DFT results

gas-phase dissociation InH3(OMe2) → InH3 + Me2O by ωB97M-V//ωB97X-D3(BJ) (remark: not checked against measurements) → bond dissociation energy at 0 K 0.57 eV
bare Co(0001) versus methylated amorphous SiO2 (a model of SiOCH), with 2.8 Si-CH3 and 1.4 OH per nm², initial uptake of tricarbonyl(2,3-dimethylbutadiene)ruthenium with no inhibitor, precursor at 10 Pa by transition-state theory on r2SCAN+rVV10 (no better than guessing on published processes) (remark: this method missed its lab check on sticking probabilities; first steps on ideal surfaces, not a film's selectivity; one patch of a glass that a learned potential made; the limits are for a further step that takes 1 s or no time; the slab may have a lower form; this approach missed its lab check on selectivity; uptake on Co(0001) may be too high; uptake on SiOCH may be too low) → lower limit of log10 of the uptake rate on Co(0001) over that on SiOCH (250 °C) 12.0, lower limit of log10 of the uptake rate on Co(0001) over that on SiOCH (350 °C) 11.1, upper limit of log10 of the uptake rate on Co(0001) over that on SiOCH (250 °C) 13.6, upper limit of log10 of the uptake rate on Co(0001) over that on SiOCH (350 °C) 13.7
CaHfO3 with the perovskite structure, (001) film, +1% epitaxial strain, P21/m structure, pseudocubic cell with a ≤ b by PBEsol on r2SCAN+rVV10 geometries (remark: this method missed its lab check) → optical permittivity along a 4.46, optical permittivity along b 4.40, optical permittivity along c 4.44
substrate-free film of 10 cation layers cut parallel to (100) from crystalline SnO2 of the α-PbO2 structure type (Pbcn), hkl relative to a 4.7 Å × 5.7 Å × 5.2 Å cell, unpassivated by PBEsol on r2SCAN+rVV10 geometries (remark: not checked against measurements) → surface energy (mean of both faces) 1.72 J/m², energy relative to the bulk rutile (P42/mnm) phase 363.3 meV per cation, energy of the crystal that it was cut from relative to the bulk rutile (P42/mnm) phase 42.4 meV per cation, magnitude of the difference between its faces' vacuum levels 0.00 eV
a 3-atom Cu cluster on β-Si3N4(0001) with 6.0 Si-H and 6.0 NH per nm², lowest heaped or upright form by r2SCAN+rVV10 → shortest Cu-Cu distance within the cluster 2.30 Å, shortest distance to a surface H atom 1.74 Å, net Bader charge on the cluster -0.02 e, net Hirshfeld spin moment on the cluster 0.8 μB, adhesion energy against the free cluster frozen in this shape (positive if bound) 1.89 eV
the gas-phase ion-pair formation e⁻ + MgCl(SH) → Mg(SH)⁺ + Cl⁻ + e⁻ by r2SCAN-D4//ωB97X-D3(BJ) (remark: not checked against measurements) → thermochemical threshold energy at 0 K 8.51 eV
gaseous HfF4(thf)⁺, doublet, in loosely held pieces, cation of: tetrafluoro(tetrahydrofuran)hafnium by ωB97X-D3(BJ) → Hirshfeld charge on the Hf atom 1.09 e, least positive Hirshfeld charge on one F atom -0.26 e, most positive Hirshfeld charge on one F atom -0.24 e, Hirshfeld spin population on the Hf atom 0.00, Hirshfeld spin population on each F atom 0.00
amorphous 3:1:2 indium-gallium-zinc oxide, O atom (neighbours Zn at 1.79 Å (which has 3 O), In at 2.06 Å (5 O), In at 2.06 Å (5 O); 3.19 Å from the defect) at an O vacancy (charge +2; the missing O was bonded to 2 In, 1 Ga and 1 Zn; nearest metals In at 2.1 Å, In at 2.3 Å, Ga at 2.4 Å, Zn at 2.9 Å and Ga at 3.3 Å) by LAK with a full core hole on r2SCAN geometries (remark: such values missed their lab check; a learned potential made the glass; includes a lasting rearrangement of the glass) → shift of the onset of the O K-edge absorption (relative to the same atom without the defect) -0.04 eV, shift of the centroid of the O K-edge absorption (relative to the same atom without the defect) 0.21 eV